Calculated properties

When Ir3NiSi4Sr2 in No. 115 is calculated with r2SCAN, the electrons per atom (filled shells, Ni 3d) is 8.9, the band centre from the Fermi level (filled shells, Ni 3d) is -2.30 eV, the electrons per atom (filled shells, Ir 5d) is 8.2, the band centre from the Fermi level (filled shells, Ir 5d) is -3.33 eV, the electrons per atom (filled shells, Si 3p) is 2.9 and the band centre from the Fermi level (filled shells, Si 3p) is -3.93 eV.

We ran r2SCAN+rVV10 on C16H36N4NiO4P2S4 in No. 2 and found that its electrons per atom (filled shells, N 2p) is 3.6, its band centre from the valence band top (filled shells, N 2p) is -4.85 eV, its electrons per atom (filled shells, H 1s) is 0.6, its band centre from the valence band top (filled shells, H 1s) is -5.54 eV, its electrons per atom (filled shells, Ni 3d) is 8.8 and its band centre from the valence band top (filled shells, Ni 3d) is -1.01 eV.

We ran r2SCAN+rVV10 on LiSnTe2Tl in No. 12 and found that its electrons per atom (filled shells, Te 5s) is 1.7, its band centre from the valence band top (filled shells, Te 5s) is -10.86 eV, its electrons per atom (filled shells, Te 5p) is 4.6 and its band centre from the valence band top (filled shells, Te 5p) is -2.11 eV.

We ran r2SCAN+rVV10 on Cl10K4ORe2 in No. 139 and found that its electrons per atom (filled shells, Cl 3p) is 5.5 and its band centre from the valence band top (filled shells, Cl 3p) is -3.24 eV.

We ran r2SCAN+rVV10 on Br6MgPbSn in No. 102 and found that its electrons per atom (filled shells, Br 4p) is 5.5 and its band centre from the valence band top (filled shells, Br 4p) is -2.21 eV.

When Co2Mn3Cr(PO4)6 in P1 is calculated with r2SCAN+U, the electrons per atom (filled shells, Co 3d) is 7.1, the band centre from the valence band top (filled shells, Co 3d) is -3.23 eV, the electrons per atom (filled shells, Mn 3d) is 4.8, the band centre from the valence band top (filled shells, Mn 3d) is -4.79 eV, the electrons per atom (filled shells, Cr 3d) is 4.0 and the band centre from the valence band top (filled shells, Cr 3d) is -2.46 eV.

We ran r2SCAN on BiPd4Se in No. 74 and found that its electrons per atom (filled shells, Pd 4d) is 9.3, its band centre from the Fermi level (filled shells, Pd 4d) is -2.74 eV, its electrons per atom (filled shells, Bi 6s) is 1.8, its band centre from the Fermi level (filled shells, Bi 6s) is -11.15 eV, its electrons per atom (filled shells, Bi 6p) is 3.0 and its band centre from the Fermi level (filled shells, Bi 6p) is -3.85 eV.

When BaCr2P2 in No. 139 is calculated with r2SCAN, the electrons per atom (filled shells, Ba 5p) is 6.0, the band centre from the Fermi level (filled shells, Ba 5p) is -13.73 eV, the electrons per atom (filled shells, Cr 3d) is 5.1, the band centre from the Fermi level (filled shells, Cr 3d) is -2.07 eV, the electrons per atom (filled shells, P 3p) is 4.2 and the band centre from the Fermi level (filled shells, P 3p) is -3.31 eV.

When Co6ScSi4 in No. 187 is calculated with r2SCAN, the electrons per atom (filled shells, Sc 3d) is 1.9, the band centre from the Fermi level (filled shells, Sc 3d) is -2.42 eV, the electrons per atom (filled shells, Co 3d) is 8.0, the band centre from the Fermi level (filled shells, Co 3d) is -1.96 eV, the electrons per atom (filled shells, Si 3p) is 3.0 and the band centre from the Fermi level (filled shells, Si 3p) is -4.26 eV.

When Ba2CaCrO6 in No. 225 is calculated with r2SCAN, the electrons per atom (filled shells, Ba 5p) is 5.9, the band centre from the valence band top (filled shells, Ba 5p) is -10.74 eV, the electrons per atom (filled shells, Cr 3d) is 3.9, the band centre from the valence band top (filled shells, Cr 3d) is -3.98 eV, the electrons per atom (filled shells, O 2p) is 5.0 and the band centre from the valence band top (filled shells, O 2p) is -1.95 eV.

When ICl5 in Pm is calculated with r2SCAN+rVV10, the electrons per atom (filled shells, I 5p) is 4.0, the electrons per atom (filled shells, Cl 3p) is 5.2 and the band centre from the Fermi level (filled shells, Cl 3p) is -2.46 eV.

We ran r2SCAN+U on Cs4MnF6 in R-3c and found that its electrons per atom (filled shells, Cs 5p) is 5.9, its band centre from the valence band top (filled shells, Cs 5p) is -7.60 eV, its electrons per atom (filled shells, Mn 3d) is 5.2, its band centre from the valence band top (filled shells, Mn 3d) is -1.71 eV, its electrons per atom (filled shells, F 2p) is 5.8 and its band centre from the valence band top (filled shells, F 2p) is -3.28 eV.